crystal, space group, case, functional, remark, result
TaVCrC2, R3m, -, DFT (PBEsol), -, formation energy -0.41 eV per atom
TiMo2SiC4, P3m1, -, HSE06 hybrid DFT, -, density of states within about 0.4 eV of the Fermi level 0.205 states/eV per atom
WRb3O3F3, "R3, rhombohedral", "N(O), substituted fraction x = 1/9", MS1, "doubtful: differences from other cells or methods may come from unequal k-meshes, smearings or other settings", largest spin moment on one atom 0.512 μB
Ni3Nb, "P63/mmc, hexagonal", "(0001) slab, film thickness 6.4 Å", r2SCAN meta-GGA, -, surface energy 2.31 J/m²
Mn3V2Ta, "P4/mmm, tetragonal", "(110) slab, film thickness 8.2 Å", DFT (PBEsol), doubtful, density of states within about 0.2 eV of the Fermi level 0.850 states/eV per atom; spin polarisation near the Fermi level -9.35 %; largest spin moment on one atom 1.343 μB
Mo2NbSSe5, -, two-dimensional crystal, GFN1-xTB (tight binding), -, density of states within about 0.4 eV of the Fermi level 0.620 states/eV per atom
Au2RhNb2, "Immm, orthorhombic", -, DFT (PBEsol), without LO-TO splitting, highest zone-center phonon frequency 210 cm⁻¹
MnBaS2O8, "P321, trigonal", -, LDA+U, -, largest spin moment on one atom 4.638 μB
AcAt3, -, "(0001) film, about 12 Å thick, with Br for the outermost At", HSE06 hybrid DFT, -, theoretical smallest direct gap 3.068 eV
CuGeO3, "P21/c, monoclinic", "(010) slab, film thickness 13.5 Å", r²SCAN+D3(BJ), -, largest spin moment on one atom 0.690 μB
Ag6Rh2Sc7Mg, "I4mm, tetragonal", -, PET-MAD-S 1.6 (machine-learned potential), -, transverse speed of sound in a polycrystal 2.296 km/s; elastic Debye temperature 287.9 K
Co2IrW, "Cmcm, orthorhombic", "(010) slab, film thickness 8.9 Å", PBEsol+DMFT, -, theoretical band gap 0.00 eV
Rh2CsAs2, "I4/mmm, tetragonal", "(101) slab, film thickness 11.5 Å", DFT (PBEsol), -, work function 3.97 eV
K2N2F, "C2/m, monoclinic", "(010) slab, film thickness 5.7 Å", BLYP, -, surface energy 0.30 J/m²
SO3, "P21/c, monoclinic", "Se(S), substituted fraction x = 1/8", r²SCAN+rVV10, -, substitution energy 3.08 eV
enargite-type Cu3PS4, -, "I(S) (site 2 of 3), doped with 12.5% iodine", HSE06 hybrid DFT, -, theoretical widest gap near the Fermi level 0.685 eV; theoretical gap between filled and empty levels 0.000 eV
TiSi2C3, "P3m1, trigonal", "(11-20) slab, film thickness 9.4 Å", r2SCAN meta-GGA, -, surface energy 2.34 J/m²
Ga4BAs5, I-4, -, DD-r²SCANH, -, theoretical widest gap near the Fermi level 1.768 eV; theoretical gap between filled and empty levels 1.768 eV
KCu3Se2, C2/m, "Ni substituting for Cu (9-fold site), 1 in 18", DFT (PBEsol), "doubtful: the moment doesn't fit the electron count, so bands are partly filled on this k-mesh", net spin moment of the cell 0.676 μB; largest spin moment on one atom 0.301 μB
Sc3InO6, "Cm, monoclinic", "Zn(Sc) (site 1 of 3), doped with 16.7% zinc", DFT (PBEsol), -, net spin moment of the cell 1 μB; largest spin moment on one atom 0.193 μB
Bi2Ni3Te2, "C2/m, monoclinic", "(001) slab, film thickness 11.5 Å", r²SCAN+rVV10, -, surface energy 0.56 J/m²
Ga4In2Te5Se, -, "Va(Te)⁰ (site 5 of 5) in a sheet, supercell of 36 atoms", HSE06 hybrid DFT, -, height between the outermost atoms 5.514 Å; mean outward shift of the defect site's first shell of neighbours -0.155 Å; largest shift of a host atom 0.751 Å
PdHf2, "Fd-3m, cubic", -, DFT (PBEsol), -, density of states within about 0.4 eV of the Fermi level 1.104 states/eV per atom
Te2SeO7, -, "Bi(Te) in a sheet, substituted fraction x = 1/8", r2SCAN meta-GGA, -, electron affinity 8.03 eV